{"compound": "orthorhombic B4NP3", "space_group": "Pmm2", "method": "PBE", "volume [Å³ per atom]": 10.2}
{"compound": "monoclinic ordered W0.5Mo0.5SeTe", "space_group": "Pm", "system": "ε_[100] = -2%, uniaxial", "method": "rev-vdW-DF2", "volume [Å³ per atom]": 23.2}
{"compound": "SnGeTe2", "space_group": "Pm", "method": "PBEsol", "volume [Å³ per atom]": 29.1}
{"compound": "cubic ordered Ba0.5Sr0.5HfO3", "space_group": "Fm-3m", "method": "PBE", "volume [Å³ per atom]": 14.5}